DFT results

Formula; Symmetry; Case; Functional; Remark; E_vac − E_F [eV]
PdNi2Si4; R-3m; (11-20) face, t_film = 9.1 Å; vdW-DF-cx; -; 4.65
Rh2InSn; -; thin (100)-oriented layer, thickness ≈ 9 Å, indexed as {110} in the underlying cubic cell, Mg substituted for the outermost In; r²SCAN; -; 4.39
Co3Pt5; P4/mmm; (110) surface, 9.5 Å film; HSE; -; 4.99
Hf2ZrNbN3; R3m; (11-20) face, t_film = 6.3 Å; LDA; -; 3.08
B2 YAl; -; (110) face, t_film = 7.6 Å; HSEsol; -; 3.78
PtNi3Al4; I4/mmm; (100) face, t_film = 8.2 Å; BEEF-vdW; -; 4.92
HfTa2Mn3; P4/mmm; (110) face, t_film = 6.5 Å; GGA-PBEsol; -; 4.60
Ta2Rh2In; -; thin (001)-oriented layer, thickness ≈ 8 Å, indices referred to the ordered cell, V substituted for the outermost Ta; HSE; -; 3.41
YScAgCu; -; thin (110)-oriented layer, approx. thickness 10 Å, La instead of the outermost Y; HSE12; -; 3.06
Co2PtNi2; I4/mmm; (110) face, t_film = 3.6 Å; HSE03; doubtful: the cells may be in different spin or electronic states, so their differences needn't come from the stated change; 4.73
VP2S6; R3; two-dimensional crystal, 1 ML; LDA; -; 5.65
SrCa3Rh; P-1; (001) face, t_film = 21.1 Å; GGA-PBEsol; -; 2.63
HfZrNb2N4; P3m1; (11-20) face, t_film = 4.6 Å; r²SCAN; -; 3.87
NaNiO2; Pmmn; (100) face, t_film = 11.2 Å; GGA-PBEsol; doubtful; 4.21
MgPt5Al2; I4/mmm; (100) surface, 8.0 Å film; HSE12; -; 4.68
RuRh3; Pm-3m; (311) face, t_film = 9.1 Å; optB88-vdW; -; 4.92
RhAuCu2; P4/mmm; (110) surface, 7.8 Å film; TM; -; 5.02
Au3CuIn; P21/c; (110) face, t_film = 8.7 Å; LDA; -; 4.94
ScHf4Rh5; P4/mmm; (101) face, t_film = 12.6 Å; r2SCAN+D3(BJ); -; 3.69
Ti2SnN; R3m; (11-20) surface, 7.7 Å film; HSE; -; 3.57
Ta2InSe2S2; Imm2; (100) face, t_film = 8.5 Å; LDA; -; 4.27
VAl12; Im-3; (001) face, t_film = 11.3 Å; r²SCAN; doubtful: the cells may be in different spin or electronic states, so their differences needn't come from the stated change; 4.15
Zr4Ag; I4/m; (110) face, t_film = 5.0 Å; GGA-PBEsol; -; 3.40
TaWAu; -; thin (100)-oriented layer, approx. thickness 8 Å, Cu instead of the outermost Au; r²SCAN; -; 4.12